{"formula": "hexagonal LiFeAlH6", "sg": "P63", "xc": "r2SCAN meta-GGA", "net spin moment [μB per atom]": 0.00}